Within r²SCAN, ordered Ba2Sn0.5Ge0.5 (P21/m) is found to have a density ρ of 4.90 g/cm3, an energy relative to competing phases of 4 meV/atom and an E_coh of 3.25 eV per atom.
Within LDA, Ti2Ni4Pd5Al (P4/mmm) is found to have a density ρ of 9.77 g/cm3, an energy relative to competing phases of 38 meV/atom and a D(E_F) of 0.34 per eV per atom.
Within r²SCAN, Li15Ni2Co15C64O64 (R3m) is found to have a density ρ of 1.76 g/cm3, an energy relative to competing phases of 357 meV/atom and an E_coh of 5.65 eV per atom.
Rb2CaSiO4 (Pca21) was studied in r²SCAN, where its density ρ equals 3.56 g/cm3, its energy relative to competing phases equals 17 meV/atom and its E_coh equals 5.12 eV per atom.
Within r²SCAN, EuErRuH6 (F-43m) is found to have a density ρ of 7.59 g/cm3, an energy relative to competing phases of 62 meV/atom and a D(E_F) of 0.27 per eV per atom.
ThMg7B16 (P6/mmm) was studied in r²SCAN, where its density ρ equals 3.87 g/cm3, its energy relative to competing phases equals 100 meV/atom, its E_coh equals 5.05 eV per atom and its D(E_F) equals 0.20 per eV per atom.
Mo9Al24H (Cm) (non-spin-polarized) was studied in r²SCAN, where its density ρ equals 5.08 g/cm3, its E_coh equals 4.45 eV per atom and its D(E_F) equals 0.105 per eV per atom.
CsAlTe2 (C2/c) was studied in r2SCAN+rVV10, where its density ρ equals 4.31 g/cm3, its energy relative to competing phases equals 11 meV/atom and its E_coh equals 3.38 eV per atom.
SnSe2 (P2/m) was studied in r2SCAN+rVV10, where its density ρ equals 5.83 g/cm3, its energy relative to competing phases equals 29 meV/atom and its E_coh equals 3.37 eV per atom. When SnSe2 (P-3m1) is measured, the cohesive energy is 3.03 eV per atom (heats of formation). When SnSe2 (trigonal, P-3m1) is measured, the density is 6.01 g/cm³.
SrHfPd2 (P4/mmm) was studied in r²SCAN, where its density ρ equals 9.17 g/cm3, its E_coh equals 4.71 eV per atom and its D(E_F) equals 0.543 per eV per atom.
Ba4W3O12 (R-3m) was studied in r2SCAN+rVV10, where its density ρ equals 8.19 g/cm3, its energy relative to competing phases equals 29 meV/atom, its E_coh equals 6.49 eV per atom and its D(E_F) equals 0.26 per eV per atom.
Within r²SCAN, B2 ScCu (Pm-3m) (no spin) is found to have a density ρ of 5.32 g/cm3, an E_coh of 4.23 eV per atom and a D(E_F) of 0.62 per eV per atom.